DFT results

formula  symmetry  theory  result  experiment
NbHf2YO8  P2/c  r²SCAN  density 7.88 g/cm³; energy above competing phases 70 meV/atom; cohesive energy 7.40 eV/atom  -
Cr2Li9F15  C2/m  r²SCAN+U  density 3.07 g/cm³; energy above competing phases 31 meV/atom  -
YBr3Cl6  R-3  r²SCAN+rVV10  density 2.90 g/cm³; energy above competing phases 87 meV/atom; cohesive energy 2.74 eV/atom  -
Al2DySi2  P-3m1  r²SCAN  density 4.56 g/cm³; energy above competing phases -9 meV/atom; states at Fermi level 0.31 per eV per atom  -
SiTe  Cmc21  r²SCAN+rVV10  density 4.51 g/cm³; cohesive energy 3.68 eV/atom  -
H3F6N  P21  r²SCAN+D4  density 1.96 g/cm³; energy above competing phases 6 meV/atom  -
Ru2AcAs2  I4/mmm  r²SCAN+rVV10  density 9.65 g/cm³; energy above competing phases 9 meV/atom; cohesive energy 5.51 eV/atom; states at Fermi level 0.59 per eV per atom  -
KF2  I4/mmm  r²SCAN+rVV10  density 2.54 g/cm³; energy above competing phases 31 meV/atom; cohesive energy 2.96 eV/atom  -
SnCl4  P-43m  r²SCAN+rVV10  density 2.93 g/cm³; energy above competing phases 6 meV/atom; cohesive energy 2.92 eV/atom  -
NiSi3P4  P-43m  r²SCAN  density 3.20 g/cm³; energy above competing phases 17 meV/atom; cohesive energy 4.31 eV/atom  -
NiSmSrO4  I4mm  r²SCAN  density 6.91 g/cm³; energy above competing phases -12 meV/atom; states at Fermi level 0.13 per eV per atom  -
In3Ti9H2  R3m  r²SCAN  density 5.95 g/cm³; cohesive energy 4.11 eV/atom; states at Fermi level 0.726 per eV per atom  -
Li3TlN  P3m1  r²SCAN+rVV10  density 5.57 g/cm³; energy above competing phases 59 meV/atom; cohesive energy 2.71 eV/atom; states at Fermi level 0.14 per eV per atom  -
BaTe  Cmcm  r²SCAN+rVV10  density 5.49 g/cm³; energy above competing phases 103 meV/atom; cohesive energy 4.38 eV/atom  BaTe (Fm-3m): density 5.13 g/cm³ (298 K), cohesive energy 707 kJ/mol (heats of formation)
SnPbBa2O6  Fm-3m  r²SCAN  density 7.75 g/cm³; energy above competing phases 12 meV/atom; cohesive energy 4.90 eV/atom; states at Fermi level 0.01 per eV per atom  -
B33 PtZr  -  PBEsol  density 12.72 g/cm³; states at Fermi level 0.40 per eV per atom  -
Zr2ScC  P63/mmc  r²SCAN  density 5.16 g/cm³; cohesive energy 6.28 eV/atom; states at Fermi level 0.382 per eV per atom  -
CsI2Br  Cmc21  r²SCAN+rVV10  density 4.28 g/cm³; energy above competing phases 70 meV/atom; cohesive energy 2.28 eV/atom  -
TlBi(IO3)4  P21212  r²SCAN+rVV10  density 6.61 g/cm³; energy above competing phases 8 meV/atom; cohesive energy 3.08 eV/atom  -
Zr2ThGeO8  I-42m  r²SCAN  density 6.97 g/cm³; energy above competing phases 40 meV/atom; cohesive energy 7.00 eV/atom  -
Nb2Se  P4/nmm  r²SCAN  density 7.48 g/cm³; energy above competing phases -20 meV/atom; cohesive energy 5.75 eV/atom; states at Fermi level 0.65 per eV per atom  -
Pd4ZnAl3  Im-3m  PBEsol  density 8.49 g/cm³; states at Fermi level 0.33 per eV per atom  -
Pb4TaSe2  P-3m1  r²SCAN+rVV10  density 10.37 g/cm³; energy above competing phases 28 meV/atom; cohesive energy 4.15 eV/atom; states at Fermi level 0.52 per eV per atom  -
monopotassium phosphate (KH2PO4)  Fdd2  r²SCAN+rVV10  density 2.40 g/cm³; energy above competing phases -25 meV/atom; cohesive energy 4.57 eV/atom  KH2PO4 (I-42d): density 2.34 g/cm³ (single crystal, at 273 or 293 K)
Li2SrV2O7  I4/mmm  r²SCAN  density 4.32 g/cm³; energy above competing phases 147 meV/atom; cohesive energy 5.47 eV/atom  -
ZnBeGe2O6  C222  r²SCAN  density 3.80 g/cm³; energy above competing phases 91 meV/atom; cohesive energy 4.95 eV/atom  -
LiAuAs2I8  P2  r²SCAN  density 5.03 g/cm³; energy above competing phases 44 meV/atom; cohesive energy 2.07 eV/atom  -
strontium hydride iodide (SrHI)  P-6m2  r²SCAN+rVV10  density 4.74 g/cm³; cohesive energy 3.25 eV/atom  SrHI (PbClF type, P4/nmm): density 4.43 g/cm³ (298 K)
GaSc2C MAX phase  -  r²SCAN  density 4.14 g/cm³; cohesive energy 5.25 eV/atom; states at Fermi level 0.586 per eV per atom  -
V2ZrHgO8  I-4  r²SCAN  density 6.37 g/cm³; energy above competing phases 32 meV/atom; cohesive energy 5.63 eV/atom  -
TiAlLiO4  P4122  r²SCAN  density 3.55 g/cm³; energy above competing phases 34 meV/atom; cohesive energy 6.13 eV/atom  -
Heusler AlHfPd2  -  r²SCAN  density 10.67 g/cm³; energy above competing phases -2 meV/atom; cohesive energy 5.37 eV/atom; states at Fermi level 0.55 per eV per atom  -